DFT results

| formula | symmetry | theory | remark | net moment [μB per atom] |
|---|---|---|---|---|
| ZnSnAsP | No. 24 | HSE | - | 0.0 |
| LaBi | No. 225 | r²SCAN | - | 0.0 |
| Nb2MoRu | No. 225 | r²SCAN | - | 0.0 |
| MgInGaO4 | No. 74 | r²SCAN | - | 0.0 |
| Sb2Se2S | No. 166 | rVV10 | - | 0.0 |
| CaPd2As | Pnma | r²SCAN | - | 0.0 |
| Th6Mn23-type Lu6Fe23 | - | r²SCAN | - | 1.9 |
| CaMgZn | No. 38 | r²SCAN | - | 0.0 |
| Hf2ZnB2 | No. 187 | r²SCAN | - | 0.0 |
| Fe3Co4Si | No. 123 | r²SCAN | - | 2.0 |
| Na2CrF4 | No. 14 | r²SCAN+U | the magnetic order is undecided | 0.6 |
| Ca4SbAsO | No. 107 | r²SCAN+rVV10 | - | 0.0 |